Within r2SCAN shifted to the HSE06 gap + spin-orbit coupling, half-Heusler BiLuNi is found to have a direct absorption at 589 nm of 42 per μm and an efficiency of an ideal solar cell 0.5 μm thick by direct absorption of 0.3 %.

VIrGe (F-43m) was studied in r2SCAN shifted to the HSE06 gap, where its direct absorption at 589 nm equals 83 per μm and its efficiency of an ideal solar cell 0.5 μm thick by direct absorption equals 14.9 %.

Li2AgSb (F-43m) was studied in r2SCAN shifted to the HSE06 gap, where its direct absorption at 589 nm equals 31 per μm and its efficiency of an ideal solar cell 0.5 μm thick by direct absorption equals 25.4 %.

cubic Cl6Cs2Pd (Fm-3m, cubic) was studied in r2SCAN+rVV10 shifted to the HSE06 gap, where its direct absorption at 589 nm equals 0.00 per μm and its efficiency of an ideal solar cell 0.5 μm thick by direct absorption equals 5.2 %.

Within r2SCAN shifted to the HSE06 gap, HfPtSn (F-43m) is found to have a direct absorption at 589 nm of 0.00 per μm and an efficiency of an ideal solar cell 0.5 μm thick by direct absorption of 5.4 %.

cubic K2O6OsPa (Fm-3m, cubic) was studied in r2SCAN shifted to the HSE06 gap, where its direct absorption at 589 nm equals 0.00 per μm and its efficiency of an ideal solar cell 0.5 μm thick by direct absorption equals 5.7 %.

Within r2SCAN+rVV10 shifted to the HSE06 gap, cubic In5S4 (Pa-3, cubic) is found to have a direct absorption at 589 nm of 3.9 per μm and an efficiency of an ideal solar cell 0.5 μm thick by direct absorption of 17.1 %.

La2Pt2O7 (Fd-3m) was studied in r2SCAN shifted to the HSE06 gap + spin-orbit coupling, where its direct absorption at 589 nm equals 0.00 per μm and its efficiency of an ideal solar cell 0.5 μm thick by direct absorption equals 4.4 %.